hybrid DFT (HSE06) run on Fe₅B₂Si in I4/mcm, tetragonal, Ag_Si defect, 1 out of 4 finished: DOS near EF (about ±0.4 eV) = 0.262 states/eV per atom, spin polarization near the Fermi level = -25.44 %, net spin magnetization integrated over the cell = 52.06 Bohr magnetons, largest atomic spin magnetic moment = 2.916 Bohr magnetons
r²SCAN+SOC run on Ta₂PdSe₆ in C2/m, monoclinic finished: DOS near EF (about ±0.4 eV) = 0.160 states/eV per atom
DFT (r2SCAN) run on Sn₃Si₅C₆Ge₂ in P1, triclinic, B_C defect (site 4 of 6), 1 out of 12 finished: DOS near EF (about ±0.4 eV) = 0.049 states/eV per atom
optPBE-vdW run on Sn₇Ge₂Si₇ in P2, monoclinic, Bi_Sn defect (site 4 of 5), 1 out of 14 finished: DOS near EF (about ±0.4 eV) = 0.179 states/eV per atom